DFT results

N impurity at the Σ9 (114)[1-10] symmetric tilt grain boundary in face-centered cubic Rh, one solute per 1.23 nm² of boundary area by DFT-r2SCAN (remark: this method missed its lab check) → segregation energy from an interstitial site in bulk Rh (negative if bound) (most stable site) -1.25 eV
Rh(111)/bcc Ta(110) CSL heterointerface containing C, most favorable interstitial site, one solute per 0.75 nm² of interface, 6:5 coincidence of surface cells, twist angle 19.5°, in-plane strains of -0.4% and -2.4% in Ta by DFT-r2SCAN (remark: not checked against measurements; an idealized interface, with no sites tried inside the Ta) → segregation energy from an interstitial site in bulk Rh (negative if bound) -0.96 eV
O segregant at the coincidence interface between Rh(111) and β-Si$_{3}$N$_{4}$(0001), substitutional solute on the Rh sublattice at 0.2 Å from the interfacial plane, 1.56 nm² per solute, 25:3 supercell matching, rotation 30°, in-plane strain in Si$_{3}$N$_{4}$ of 2% and 2% by DFT-r2SCAN (remark: not checked against measurements; an idealized interface, with no sites tried inside the Si3N4; the solute relaxes over 1 Å off that site) → segregation energy from an interstitial site in bulk Rh (negative if bound) -2.39 eV
B at the coincidence interface of Rh(111) with two sheets of graphene, one solute atom in 0.81 nm², cells matched 13:16 at the surfaces, in-plane twist 13.9°, graphene strains -1.6% and -1.6% by rev-vdW-DF2 (remark: not checked against measurements; an idealized interface, with no sites tried inside the graphene) → segregation energy from an interstitial site in bulk Rh (negative if bound) (most stable site) -0.38 eV
C segregant at the Ti-terminated Rh(111)/TiN(111) coincidence interface, one solute per 1.00 nm² of interface, lattice-matched at 16:13 surface cells with a 13.9° twist, mismatch strain of -0.4% and -0.4% taken up by TiN by DFT-r2SCAN (remark: not checked against measurements; an idealized interface, with no sites tried inside the TiN) → segregation energy from an interstitial site in bulk Rh (negative if bound) (most stable site) -0.79 eV
N at the coincidence interface of Rh(111) with N-terminated WC-type TaN(0001), one solute atom per 1.00 nm², matched at 16:13 surface cells, rotated by 13.9°, TaN strained by 1.5% and 1.5% by DFT-PBEsol (remark: not checked against measurements; an idealized interface, with no sites tried inside the TaN) → segregation energy from an interstitial site in bulk Rh (negative if bound) (most stable site) -0.02 eV
C at the Rh(111)/3C-SiC(111) coincidence interface with Si-terminated SiC, one solute per 0.75 nm² of interface, lattice-matched at 4:3 surface cells with a 30° twist, mismatch strain of 0.7% and 0.7% taken up by SiC by DFT-r2SCAN (remark: not checked against measurements; an idealized interface, with no sites tried inside the SiC) → segregation energy from an interstitial site in bulk Rh (negative if bound) (most stable site) -0.39 eV